vdW-DF3-opt2 run on Au7In3 (P-3c1, No. 165), Hg(Au) defect (next to 7 Au and 3 In), 1 in every 42 substituted (remark: doubtful: it includes the strain energy of another functional's geometry) finished: substitution energy E_sub = 0.43 eV
HSE06+D3 run on HBiSe2O6 (Cc, No. 9), free-standing 2D crystal, N = 2 layers finished: theoretical band gap = 4.79 eV
LDA run on IrCo7Ni2(100) surface (C2/m, No. 12), 6.2 Å slab finished: electronic density of states near the Fermi level (within about 0.2 eV) = 1.472 states/eV per atom, spin polarisation near the Fermi level = -51.63 %, maximum local spin moment = 1.773 Bohr magnetons
MACE-MPA-0 (machine-learned potential) run on Sc2ZnAl3 (P6_3/mmc, No. 194) finished: incompressibility = 92 GPa
PBEsol run on Ti2Pd3Ag (P4/mmm, No. 123) finished: volume = 15.2 Å3/atom
HSE06 run on Ca2AgN(001) surface (Cmcm, No. 63), 14.6 Å slab finished: theoretical band gap = 0.00 eV
PBEsol run on Ru7Rh2Ni (P3m1), Co substituting for Ru (site 5 of 7), 14.3% Co finished: electronic density of states near the Fermi level (within about 0.4 eV) = 1.093 states/eV per atom, spin polarisation near the Fermi level = -2.04 %, total magnetization of the cell = 1.913 Bohr magnetons, maximum local spin moment = 1.474 Bohr magnetons
PBEsol run on Hf2AgPdCu2 (I4/mmm) finished: electronic density of states near the Fermi level (within about 0.4 eV) = 0.394 states/eV per atom, isotropic shear modulus μ (Hill approximation) = 55.19 GPa, E_VRH = 148.2 GPa, ω_max(Γ) of the simulation cell = 197.8 cm^-1, energy relative to the composition-weighted average of HfPdCu and HfAgCu in their P4/mmm forms = -19.81 meV per atom, Poisson's ratio (Voigt–Reuss–Hill average) = 0.343
r2SCAN+SOC run on Hf2ZrTi3Sn3 (Amm2, No. 38) finished: formation enthalpy = -0.43 eV/atom
r2SCAN+SOC run on Y4ScCu5 (P4/mmm), (110) surface, 9.6 Å film (remark: doubtful: it includes the strain energy of another functional's geometry) finished: surface energy γ = 1.19 J m-2
MACE-MPA-0 (machine-learned potential) run on Ta5W4Pt (P4/mmm, No. 123) finished: formation enthalpy = -0.19 eV/atom
HSE06 run on Mg2Zn3Al2, (010)-oriented film, about 10 Å thick, orientation given in the ordered crystal's axes, with silver in place of the outermost magnesium (remark: doubtful) finished: electronic density of states near the Fermi level (within about 0.2 eV) = 0.356 states/eV per atom
PBEsol run on La5Ga4Al (P4/mmm, No. 123) (remark: without LO-TO splitting) finished: highest Γ-point phonon frequency = 206 cm^-1
PBEsol run on Co2AuSi4 (R-3m, No. 166), Ga(Si) defect (10-fold site), 1 in every 16 substituted finished: electronic density of states near the Fermi level (within about 0.4 eV) = 0.392 states/eV per atom
HSE06 run on KH2NiPO5(100) surface (Pmn2_1, No. 31), 5.5 Å slab finished: surface energy γ = 0.44 J m-2
LDA run on Ti3NiGe2Si2 (Pm, No. 6), Ag(Ni) defect, 1 in every 4 substituted finished: electronic density of states near the Fermi level (within about 0.4 eV) = 0.582 states/eV per atom
mBJ run on GeSi5 (Cc), P substituting for Si (site 3 of 5), 1 in 60 finished: theoretical energy separation between the highest filled and lowest empty states = 0.000 eV
r2SCAN+SOC run on YAu3Ga2 (C2/m, No. 12) finished: electronic density of states near the Fermi level (within about 0.4 eV) = 0.324 states/eV per atom
r2SCAN+D3(BJ)-ATM run on CdI2-type HfTe2 finished: electronic density of states near the Fermi level (within about 0.4 eV) = 0.192 states/eV per atom
PET-OMAD-S (machine-learned potential) run on TaNbIn (I4mm, No. 107), Nb(Ta) (q = 0) defect, 27-atom supercell, elemental reference states finished: formation enthalpy = -0.16 eV
LDA run on InGaSb2 (R3m, No. 160), Sb(Ga) (q = 0) defect (site 1 of 2), 32-atom host supercell finished: electronic density of states near the Fermi level (within about 0.4 eV) = 0.154 states/eV per atom
r2SCAN+rVV10 run on montebrasite (LiHAlPO5), V(Al) (q = 0) defect (site 1 of 2), 36-atom host supercell finished: total magnetization of the cell = 3 Bohr magnetons
HSE06 run on CaLaNiCu (Amm2, No. 38) finished: theoretical band gap = 0.00 eV
r²SCAN run on Ge4SeTe3 (P2/c), (110) surface, 10.4 Å film (remark: doubtful: the cells may differ in a second way, such as a distortion that only some of them made, so their differences needn't come from the stated change) finished: surface energy γ = 0.16 J m-2
optPBE-vdW run on LaPTe (Pnma), (010) surface, 8.0 Å film finished: ionization potential = 4.60 eV
r²SCAN run on In10N2AsP5Sb2 (Pm) (remark: doubtful: it includes the strain energy of another functional's geometry) finished: energy relative to the composition-weighted average of In5NAs3Sb and In5NP3Sb in their R3m forms = 1.779 meV per atom
PET-OMat-S (machine-learned potential) run on Rb3NbSe2Te2 (Fmm2) finished: volume = 42.1 Å3/atom
r²SCAN run on Ca3Pt7Al2 (C2/m, No. 12), V(Ca) (q = 0) defect (16-fold site), 36-atom host supercell (remark: doubtful: a label or description may not fit the structure that was computed) finished: electronic density of states near the Fermi level (within about 0.4 eV) = 0.425 states/eV per atom
HSE06 run on Sc6CuTe2 (P-62m, No. 189), Cu(Te) (q = 0) defect, 27-atom host supercell finished: electronic density of states near the Fermi level (within about 0.4 eV) = 0.833 states/eV per atom
SevenNet-0 (machine-learned potential) run on Cu3In2 (P-3m1), (0001) surface, 16.1 Å film finished: surface energy γ = 0.46 J m-2
PBEsol run on Mg2CdZn2Se5(100) surface (I-4m2, No. 119), 4.1 Å slab finished: conduction band minimum below the vacuum level = 3.58 eV
SOGGA run on Ta2AgF12 (P-1), O substituting for F (site 4 of 6), 1 in 24 finished: electronic density of states near the Fermi level (within about 0.4 eV) = 0.172 states/eV per atom